Simulation summary

Compound & Space group & System & experiment & Theory & Remark & γ_surf [J m⁻²] \\
\hline
zirconia & C2/m & (001) surface, 13.0-Å-thick slab & ZrO2 (monoclinic, P21/c): mean surface energy = 2.9 J/m² (surface enthalpy, hydrated surface, averaged over facets, calorimetry on nanoparticles) & PBEsol & - & 1.28 \\
hafnium diantimonide & I4/mcm & (101) surface, 11.3-Å-thick slab & - & optPBE-vdW & doubtful: it includes the strain energy of another functional's geometry & 1.07 \\
Nb4N5 & I4/m & (100) surface, 6.8 Å film & - & r2SCAN & - & 1.95 \\
Nb2IrPd & P4/mmm & (110) surface, 4.0-Å-thick slab & - & r2SCAN & - & 2.46 \\
HgZnSeTe & Pmn2_1 & (100) surface, 4.3-Å-thick slab & - & PBEsol & - & 0.19 \\
CdSeO4 & Pmn21 & (100) surface, 6.6 Å film & - & PBEsol & - & 0.35 \\
Y3AsS2 & P-3m1 & (10-10) surface, 10.2 Å film & - & r2SCAN+rVV10 & - & 1.41 \\
Zr3Ni4Si2 & P-62m & (10-10) surface, 10.9-Å-thick slab & - & PBEsol & - & 2.39 \\
V3W & Fm-3m & (110) surface, 10.6-Å-thick slab & - & HSE06 & doubtful: it includes the strain energy of another functional's geometry & 2.92 \\
rutile (titanium dioxide) & - & (001) surface, 5.9-Å-thick slab & TiO2 (rutile, P42/mnm): mean surface energy = 2.2 J/m² (calorimetry) & r2SCAN & - & 1.26 \\
CaLaRh4In2 & P-6m2 & (11-20) surface, 9.1-Å-thick slab & - & optB88-vdW & doubtful: it includes the strain energy of another functional's geometry & 1.23 \\
Ga2GeTe & I-42d & (110) surface, 8.4-Å-thick slab & - & LDA & doubtful: it includes the strain energy of another functional's geometry & 0.67 \\
scandium(III) sulfide & C2/c & (010) surface, 21.7-Å-thick slab & - & HSE06 & - & 0.46 \\
Sc2Cu2In & P4/mbm & (100) surface, 3.6-Å-thick slab & - & PET-OMAD-S (machine-learned potential) & - & 1.50 \\
RaF2 & Fm-3m & (110) surface, 11.2 Å film & - & HSE06 & - & 0.40 \\
Cd2SeTe & Cm & (010) surface, 6.7-Å-thick slab & - & r2SCAN & - & 0.28 \\